Calculated properties

- Sc3RuGa2Al3 (P-62m), (10-10) surface, 17.2 Å film: r²SCAN near-Fermi-level density of states (DOS, window half-width ≈ 0.2 eV) 0.593 states/eV per atom
- Ta2Rh3 (010) (Fdd2, No. 43), film thickness 13.1 Å: r²SCAN mean nearest-neighbour distance 2.546 angstrom, slab thickness d between the centres of the outermost atoms 12.16 angstrom, shortest interatomic contact 2.421 angstrom
- Y5ScAl4 (110) (P4/mmm, No. 123), film thickness 7.5 Å: HSE12 near-Fermi-level density of states (DOS, window half-width ≈ 0.2 eV) 0.658 states/eV per atom
- ZrSn2S4Se2 (C2/m), sheet, 2 layers: r2SCAN+rVV10 directional harmonic mean hole mass ⟨1/m_h*⟩⁻¹ 0.479 m₀